{"compound": "0.25 ML O(hcp)/Ru(0001)-(2×2)", "system": "surface O atom (bonded to Ru, and to 2 Si of the adsorbate; 1.1 Å above the adsorbate-free surface's top heavy atom) beside reacted Si2H6 (split into 2 × SiH2 (on O and Ru) and 2 × H (on Ru)), coverage 0.99 per nm²", "method": "RPBE ΔSCF on r²SCAN+rVV10 geometries", "remark": "its lab check passed, but had no case like this; other products may be lower", "O 1s BE (vs. EF, one-point calibration to experiment) [eV]": 531.08}
{"compound": "amorphous In-Ga-Zn oxide (In:Ga:Zn = 1:1:2)", "system": "O atom (bonded to 2 Ga and 1 Zn; 3.53 Å from the defect) at interstitial H (charge -1; as a hydroxyl; nearest metals Zn at 2.4 Å, Zn at 2.5 Å, In at 2.7 Å, Zn at 2.8 Å and Zn at 3.3 Å)", "method": "LAK on r²SCAN geometries", "remark": "such values missed their lab check; a learned potential made the glass; metals trap two of the electrons, and in HSE06 such forms are almost never as stable as charge +1; includes a lasting rearrangement of the glass", "¹⁷O quadrupole coupling constant (C_Q) [MHz]": 2.97}